compound & system & theory & remark & result \\
\hline
amorphous Ga2O3 & Ga atom (bonded to 5 O at 1.87 to 2.03 Å) (the lower in coupling of 2 such), defect-free, quenched sample 7 & DFT (r2SCAN) & such values missed their lab check; a learned potential made the glass & quadrupole interaction constant C_Q of the ⁷¹Ga nucleus -15.0 MHz; EFG tensor asymmetry 0.31 \\
Ga-Zn-O in the amorphous phase (Ga:Zn at. ratio 2:1) & Ga atom (bonded to 4 O; 3.14 Å from the defect) at interstitial H (charge -1; as H on metal; nearest metals Ga at 1.6 Å, Ga at 2.5 Å, Zn at 2.6 Å, Ga at 2.9 Å and Ga at 3.1 Å) & HSE06 on r2SCAN geometries & such values missed their lab check; a learned potential made the glass; usually not the lowest form at this charge & quadrupole interaction constant C_Q of the ⁷¹Ga nucleus 12.2 MHz \\
amorphous In-Ga oxide (In:Ga = 1:5) & Ga atom (bonded to 4 O; 3.77 Å from the defect) at an O vacancy (charge +2; the missing O was bonded to 3 Ga; nearest metals Ga at 1.7 Å, Ga at 2.1 Å, Ga at 2.2 Å, Ga at 2.5 Å and Ga at 3.3 Å) & DFT (r2SCAN) & such values missed their lab check; a learned potential made the glass & quadrupole interaction constant C_Q of the ⁷¹Ga nucleus -12.5 MHz; EFG tensor asymmetry 0.71 \\
non-crystalline In–Ga–Zn oxide with [In]:[Ga]:[Zn] = 1:4:1 & Ga atom (bonded to 4 O; 3.52 Å from the defect) at an O vacancy (charge 0; the missing O was bonded to 3 Ga; nearest metals Ga at 1.2 Å, Ga at 1.7 Å, Ga at 3.0 Å, Zn at 3.1 Å and Ga at 3.5 Å) & HSE06 on r2SCAN geometries & such values missed their lab check; a learned potential made the glass & quadrupole interaction constant C_Q of the ⁷¹Ga nucleus 22.9 MHz \\